Calculated properties

SnCa2SrO (P4/mmm, #123) / DFT (r2SCAN) / highest zone-centre vibration of the computed cell: 384.7 cm⁻¹
BiSr4Rb3KAs3 (I4mm, #107) / PET-OMat-S (machine-learned potential) / highest zone-centre vibration of the computed cell: 154.7 cm⁻¹ / energy of mixing from KRb3Sr4Bi4 and KRb3Sr4As4 in the I4mm structure: 9.624 meV/atom
Sn4In4AgCu (Amm2, #38) / PET-OMAD-S (machine-learned potential) / highest zone-centre vibration of the computed cell: 127.9 cm⁻¹
PbCaTe2 (Cmmm, #65) / DFT (PBEsol) / highest zone-centre vibration of the computed cell: 155.6 cm⁻¹
CdMgSrAs2O8 (R3, #146) / DFT (PBEsol) / highest zone-centre vibration of the computed cell: 889.1 cm⁻¹
SnGe3O4 (R3, #146) / DFT (r2SCAN) / highest zone-centre vibration of the computed cell: 501.5 cm⁻¹ / energy of mixing from SnO and GeO in the P213 structure: -7.563 meV/atom
CuNi3Co2 (P4/mmm, #123) / EAM (force field) / highest zone-centre vibration of the computed cell: 313.7 cm⁻¹
NaCs2AsBr5Cl (I4mm, #107) / MACE-MPA-0 (machine-learned potential) / highest zone-centre vibration of the computed cell: 192.6 cm⁻¹ / energy of mixing from Cs2NaAsBr6 and Cs2NaAsCl6 in the Fm-3m structure: 1.474 meV/atom
AgLiGeO3 (P2_12_12_1, #19) / hybrid DFT (HSE06) / highest zone-centre vibration of the computed cell: 832.6 cm⁻¹
Cs2MgPbSe3S (Cm) / SevenNet-l3i5 (machine-learned potential) / highest zone-centre vibration of the computed cell: 290.8 cm⁻¹ / energy of mixing from Cs2MgPbSe4 and Cs2MgPbS4 in the I-42m structure: 1.143 meV/atom
CsI2Cl (R-3m, #166) / DFT (r2SCAN) / highest zone-centre vibration of the computed cell: 182.9 cm⁻¹ / energy of mixing from CsCl3 and CsI3 in the R-3m structure: 117.0 meV/atom
Au2Rb5CsC8N8 (P1, #1) / DFT (PBEsol) (remark: doubtful: the cell isn't fully relaxed) / highest zone-centre vibration of the computed cell: 2098 cm⁻¹ / energy of mixing from Cs3AuC4N4 and Rb3AuC4N4 in the R3c structure: 1.064 meV/atom